DFT results

Within r²SCAN+U, Ca2Ni5O8 [C2/m] is found to have a formation energy of -1.66 eV per atom.
potassium bismuth chloride (K3BiCl6) [P42/m, tetragonal] was studied in r²SCAN+rVV10, where its formation energy equals -1.90 eV per atom.